Computed values

gas-phase ion-pair formation e⁻ + MoO(Me-amd) → MoO⁺ + Me-amd⁻ + e⁻, Me-amd: N,N'-dimethylacetamidinato / B2GP-PLYP-D3(BJ)//ωB97X-D3(BJ) (remark: not checked against measurements; a ground state's spin is unsure) / thermodynamic energy threshold E_thr at 0 K 10.45 eV
the gas-phase dissociative ionization e⁻ + YCl3(NH3) → YCl2(NH3)⁺ + Cl + 2 e⁻ / PBE0-D3(BJ)//ωB97X-D3(BJ) (remark: not checked against measurements) / thermodynamic energy threshold E_thr at 0 K 11.19 eV
the gas-phase ion-pair formation e⁻ + WOCl4 → WCl4⁺ + O⁻ + e⁻ / CCSD(T)//ωB97X-D3(BJ) (remark: not checked against measurements; some of this molecule's thresholds have a large triples correction) / thermodynamic energy threshold E_thr at 0 K 12.93 eV
dissociative electron capture by gaseous IrO2Cl to give IrOCl + O⁻ / CCSD(T)//ωB97X-D3(BJ) (remark: not checked against measurements; some of this molecule's thresholds have a large triples correction; spin-contaminated) / thermodynamic energy threshold E_thr at 0 K 3.44 eV
dissociative attachment of a free electron to BCl2(OH2) (gas phase, products BCl(OH2)⁻ and Cl) / r²SCAN-D4//ωB97X-D3(BJ) (remark: not checked against measurements) / thermodynamic energy threshold E_thr at 0 K 3.48 eV
dissociative electron capture by gaseous CFClBr2 to give CClBr2 + F⁻ / B2GP-PLYP-D3(BJ)//ωB97X-D3(BJ) (remark: not checked against measurements) / thermodynamic energy threshold E_thr at 0 K 0.99 eV
gas-phase dissociative electron attachment e⁻ + MeNO2 → CH2NO2⁻ + H, parent molecule: nitromethane / ωB97M-V//ωB97X-D3(BJ) (remark: not checked against measurements) / thermodynamic energy threshold E_thr at 0 K 1.81 eV
gas-phase dissociative ionization e⁻ + Sn(NHMe)(NEtMe) → Sn(NEtMe)⁺ + NHMe + 2 e⁻ / ωB97M-V//ωB97X-D3(BJ) (remark: not checked against measurements) / thermodynamic energy threshold E_thr at 0 K 8.99 eV